Computed values

Crystal, Symmetry, Theory, Result
Hf2ZrRu3Fe3Si3, "Imm2, No. 44", HSE, frequency of the highest optical mode at Γ in the computed cell 347.8 cm-1; enthalpy of mixing ΔH_mix from the F-43m end members ZrRuFeSi and HfRuFeSi -0.194 meV per atom
Al2B4AsP3Sb2, "Cm, No. 8", HSE, frequency of the highest optical mode at Γ in the computed cell 720.2 cm-1; enthalpy of mixing ΔH_mix from the P3m1 end members AlB2P2Sb and AlB2As2Sb -24.87 meV per atom
Ba4SrAu2S2O6, "C2/m, No. 12", MACE-MPA-0 (machine-learned potential), frequency of the highest optical mode at Γ in the computed cell 509.9 cm-1
In2SeBr3Cl, "Fmm2, No. 42", r²SCAN, frequency of the highest optical mode at Γ in the computed cell 210.6 cm-1; enthalpy of mixing ΔH_mix from the I4/mmm end members In2SeCl4 and In2SeBr4 2.375 meV per atom
ZrO2 (zirconium oxide), "C2/m, No. 12", r²SCAN, frequency of the highest optical mode at Γ in the computed cell 813.9 cm-1
K3RbSn2As4 (potassium rubidium tin arsenide), "Cm, No. 8", GGA-PBEsol, frequency of the highest optical mode at Γ in the computed cell 230.7 cm-1
Cd2Hg2SeSTe2, Pm, r²SCAN, frequency of the highest optical mode at Γ in the computed cell 247.0 cm-1; enthalpy of mixing ΔH_mix from the Pm end members CdHgSeTe and CdHgSTe 4.807 meV per atom
beta-Zn2P2O7, "C2/m, No. 12", r²SCAN, frequency of the highest optical mode at Γ in the computed cell 1121 cm-1
zincblende PbTe, -, r²SCAN, frequency of the highest optical mode at Γ in the computed cell 103.2 cm-1
Cd4Se2STe, "Pm, No. 6", HSE, frequency of the highest optical mode at Γ in the computed cell 254.0 cm-1; enthalpy of mixing ΔH_mix from the Pm end members Cd4Se3Te and Cd4S3Te 5.423 meV per atom
ordered Ga0.75Al0.25Sb, "Amm2, No. 38", r²SCAN, frequency of the highest optical mode at Γ in the computed cell 324.3 cm-1
Sb2Se3, "C2/m, No. 12", optB88-vdW, frequency of the highest optical mode at Γ in the computed cell 197.5 cm-1
Sn2Ge3Se2Te2S, Cm, GGA-PBEsol, frequency of the highest optical mode at Γ in the computed cell 194.7 cm-1
HgTiO3 (mercury titanium oxide), "R-3, No. 148", r²SCAN, frequency of the highest optical mode at Γ in the computed cell 664.0 cm-1
Li3BaSr2P3 (lithium barium strontium phosphide), "R32, No. 155", r²SCAN, frequency of the highest optical mode at Γ in the computed cell 408.3 cm-1; enthalpy of mixing ΔH_mix from the P-6m2 end members LiSrP and LiBaP 8.153 meV per atom
Mg6SO3Se2, P1, HSE, frequency of the highest optical mode at Γ in the computed cell 552.0 cm-1; enthalpy of mixing ΔH_mix from the Cc end members Mg3S2Se and Mg3O2Se 43.47 meV per atom
Li2SiS3, "Cc, No. 9", HSE, frequency of the highest optical mode at Γ in the computed cell 600.7 cm-1
inverse perovskite Ca3PbO, -, SG4, frequency of the highest optical mode at Γ in the computed cell 333.8 cm-1
LaPbS2Cl, "P21/m, No. 11", HSE, frequency of the highest optical mode at Γ in the computed cell 280.8 cm-1
Pb2Sb2O4IBr, Pm, HSE, frequency of the highest optical mode at Γ in the computed cell 594.2 cm-1; enthalpy of mixing ΔH_mix from the P21/m end members PbSbO2I and PbSbO2Br 2.368 meV per atom
Hf2ZrPt3Ni3Zn3, "Imm2, No. 44", PET-OMat-S (machine-learned potential), frequency of the highest optical mode at Γ in the computed cell 199.5 cm-1
RbK3Cu4O4 (rubidium potassium copper oxide), "Imm2, No. 44", HSE, frequency of the highest optical mode at Γ in the computed cell 622.0 cm-1; enthalpy of mixing ΔH_mix from the Cmcm end members KCuO and RbCuO 4.049 meV per atom
LiNbO3-type ZnGeO3, R3c, rigid-ion Morse (force field), frequency of the highest optical mode at Γ in the computed cell 891.3 cm-1
double perovskite NaK2GaF6, -, LDA, frequency of the highest optical mode at Γ in the computed cell 573.5 cm-1
CsRbOsO2F4, "Cm, No. 8", r²SCAN, frequency of the highest optical mode at Γ in the computed cell 950.9 cm-1; enthalpy of mixing ΔH_mix from the C2/m end members Rb2OsO2F4 and Cs2OsO2F4 7.016 meV per atom
CsRbLi2Br3Cl, "Amm2, No. 38", HSE, frequency of the highest optical mode at Γ in the computed cell 336.9 cm-1; enthalpy of mixing ΔH_mix from the Amm2 end members CsRbLi2Br4 and CsRbLi2Cl4 8.849 meV per atom
Na2MgZnB2N4, "C222, No. 21", PET-OMat-S (machine-learned potential), frequency of the highest optical mode at Γ in the computed cell 1687 cm-1
Cs2SeF2Br3Cl, "Fmm2, No. 42", PET-MAD-S 1.6 (machine-learned potential), frequency of the highest optical mode at Γ in the computed cell 434.9 cm-1
Ti2Zr2N, P4/mmm, PET-MAD-S 1.6 (machine-learned potential), frequency of the highest optical mode at Γ in the computed cell 541.1 cm-1
AlGaSnI6 (aluminum gallium tin iodide), "R3, No. 146", HSE06+D3, frequency of the highest optical mode at Γ in the computed cell 373.5 cm-1; enthalpy of mixing ΔH_mix from the R3 end members Ga2SnI6 and Al2SnI6 -12.85 meV per atom
Ba2SrMnReO8, "R3m, No. 160", PET-OMat-S (machine-learned potential), frequency of the highest optical mode at Γ in the computed cell 885.6 cm-1
MgHgSiGeAs4, "I-4, No. 82", optB88-vdW, frequency of the highest optical mode at Γ in the computed cell 349.5 cm-1; enthalpy of mixing ΔH_mix from the I-4 end members MgHgSi2As4 and MgHgGe2As4 -0.284 meV per atom